Computed values

rVV10 predicts that BiOS₂Sb [P4/nmm, #129] ((001) plane strained biaxially by +3%) (remark: without LO-TO splitting) has a maximum zone-center phonon frequency (no LO-TO splitting) of 438 1/cm. r²SCAN gives AgCSc₂ [R3̄m, #166] a D_calc of 5.090 g cm⁻³, a mean nearest-neighbour distance of 2.464 angstrom, a lattice parameter along the a axis of 3.381 angstrom, a c of 20.74 angstrom and an average distance from the Sc site to its 3 nearest neighbors of 2.290 angstrom.